Calculated properties

Gd2ZrO5 (Cmcm), temperature: 300, mass of: Gd, mass: 55.9
functional: Boltzmann equation in r²SCAN, with Gd's mass set to 55.9
remark: without scattering by spins
Tr(κ_ph)/3 at T = 300 K from the phonon Boltzmann equation at the r2SCAN level, with one atomic species assigned a different mass: 9.46 W/(m K)
largest eigenvalue of κ_lat (r2SCAN, phonon BTE, T = 300 K, one element's mass altered): 11.09 W/(m K)
minimum over directions of the lattice thermal conductivity κ_l at 300 K from r2SCAN Boltzmann transport with mass substitution on one element: 7.18 W/(m K)
r2SCAN-BTE phonon thermal conductivity anisotropy factor (highest/lowest direction) at 300 K after changing the atomic mass of one element: 1.54
isotopically pure average lattice thermal conductivity at 300 K (r2SCAN, BTE, one element's mass changed): 9.50 W/(m K)
r2SCAN phonon thermal conductivity in the a direction at 300 K from Boltzmann transport theory with one element's mass artificially altered: 10.10 W/(m K)

dolomite-type SrSn(BO3)2 (R-3), temperature: 300, mass of: Sn, mass: 91.2
functional: Boltzmann equation in r²SCAN, with Sn's mass set to 91.2
Tr(κ_ph)/3 at T = 300 K from the phonon Boltzmann equation at the r2SCAN level, with one atomic species assigned a different mass: 7.73 W/(m K)
largest eigenvalue of κ_lat (r2SCAN, phonon BTE, T = 300 K, one element's mass altered): 8.85 W/(m K)
minimum over directions of the lattice thermal conductivity κ_l at 300 K from r2SCAN Boltzmann transport with mass substitution on one element: 5.50 W/(m K)
r2SCAN-BTE phonon thermal conductivity anisotropy factor (highest/lowest direction) at 300 K after changing the atomic mass of one element: 1.61
isotopically pure average lattice thermal conductivity at 300 K (r2SCAN, BTE, one element's mass changed): 7.83 W/(m K)
average frequency-normalised phonon broadening at 300 K from Boltzmann transport in r2SCAN with a modified mass for one element: 1.41 %

Be2InSbN4 (Pmn21), temperature: 300, mass of: Be, mass: 24.3
functional: Boltzmann equation in r²SCAN, with Be's mass set to 24.3
Tr(κ_ph)/3 at T = 300 K from the phonon Boltzmann equation at the r2SCAN level, with one atomic species assigned a different mass: 8.65 W/(m K)
largest eigenvalue of κ_lat (r2SCAN, phonon BTE, T = 300 K, one element's mass altered): 10.30 W/(m K)
minimum over directions of the lattice thermal conductivity κ_l at 300 K from r2SCAN Boltzmann transport with mass substitution on one element: 7.52 W/(m K)
r2SCAN-BTE phonon thermal conductivity anisotropy factor (highest/lowest direction) at 300 K after changing the atomic mass of one element: 1.37
isotopically pure average lattice thermal conductivity at 300 K (r2SCAN, BTE, one element's mass changed): 8.68 W/(m K)
average frequency-normalised phonon broadening at 300 K from Boltzmann transport in r2SCAN with a modified mass for one element: 1.68 %

MgAlCrO4 spinel (Imma), temperature: 300, mass of: Cr, mass: 27.0
functional: Boltzmann equation in r²SCAN, with Cr's mass set to 27
remark: without scattering by spins
Tr(κ_ph)/3 at T = 300 K from the phonon Boltzmann equation at the r2SCAN level, with one atomic species assigned a different mass: 43.40 W/(m K)
largest eigenvalue of κ_lat (r2SCAN, phonon BTE, T = 300 K, one element's mass altered): 45.92 W/(m K)
minimum over directions of the lattice thermal conductivity κ_l at 300 K from r2SCAN Boltzmann transport with mass substitution on one element: 39.96 W/(m K)
r2SCAN-BTE phonon thermal conductivity anisotropy factor (highest/lowest direction) at 300 K after changing the atomic mass of one element: 1.15
isotopically pure average lattice thermal conductivity at 300 K (r2SCAN, BTE, one element's mass changed): 44.14 W/(m K)
r2SCAN phonon thermal conductivity in the a direction at 300 K from Boltzmann transport theory with one element's mass artificially altered: 39.96 W/(m K)